Simulation summary

Formula, Space group, Case, Theory, Remark, Result, experiment
Ge11C, P3m1, -0.8% biaxial strain in the (0001) plane, GFN1-xTB (tight binding), -, cell volume per atom 22.2 Å³ per atom, -
As6Ga2In5P, "R3m, rhombohedral", -, SevenNet-0 (machine-learned potential), -, minimum optical phonon frequency ω_min at the Γ point (imaginary modes negative) 23.49 cm-1, -
β-CSi, -, -, DFT (PBEsol), -, density 3.225 g/cm³; mean NN distance 1.886 Å; lattice parameter a 4.355 Å; average distance from the C site to its 4 nearest neighbors 1.886 Å, "density = 3.2 g/cm³ (β, powder), a = 4.36 Å (3C, 300 K)"
Li2NbO6Ta, "R-3, rhombohedral", -, vdW-DF-C09, -, formation energy -2.88 eV per atom, -
PtS4Sn, "C2/m, monoclinic", -, r²SCAN+rVV10, doubtful: it includes the strain energy of another functional's geometry, formation energy -0.55 eV per atom, -
Al3B5N8, "Pmm2, orthorhombic", -, rev-vdW-DF2, -, formation energy -0.98 eV per atom, -
CdO2Zn, "P3m1, trigonal", +4.5% shear strain between [0001] and [1-100], DFT (PBE), -, calculated energy gap 0.00 eV, -
YAlGa2N4, I-4, -1.6% uniaxial strain along [001], DFT (PBEsol), -, cell volume per atom 12.5 Å³ per atom, -